Simulation summary

1. Ba₃P₄O₁₃(10-1) (space group P-1, triclinic), Ba termination above Ba and O, from the bulk band edges: r²SCAN ionization energy 5.60 eV